## Y2Ni2Bi in Cmmm, (010) surface
PET-MAD results
non-dissociative H₂O adsorption energy for structures optimised and evaluated with a machine-learning interatomic potential: -0.79 eV